Compound & System & Method & Result \\
\hline
gaseous MeCH=NH & name: ethanimine & ωB97X-D3(BJ) & Hirshfeld partial charge on the CH$_{3}$ unit 0.06 e; Hirshfeld partial charge on the CH unit 0.09 e; Hirshfeld partial charge on the NH unit -0.14 e \\
gaseous EtCp & name: ethylcyclopentadienyl radical & ωB97X-D3(BJ) & Hirshfeld partial charge on the CH$_{3}$ unit 0.02 e; Hirshfeld partial charge on the CH$_{2}$ unit 0.04 e; Hirshfeld charge on the C atom not bonded to H 0.03 e; lowest CH Hirshfeld group charge -0.06 e; most positive Hirshfeld charge on a single CH group 0.03 e; integrated spin density on the CH$_{3}$ fragment (Hirshfeld partitioning) 0.00 \\
gaseous PhNHMe & name: N-methylaniline & ωB97X-D3(BJ) & Hirshfeld partial charge on the CH$_{3}$ unit 0.08 e; Hirshfeld partial charge on the NH unit -0.03 e; Hirshfeld charge on the C atom not bonded to H 0.04 e; lowest CH Hirshfeld group charge -0.03 e; most positive Hirshfeld charge on a single CH group 0.00 e \\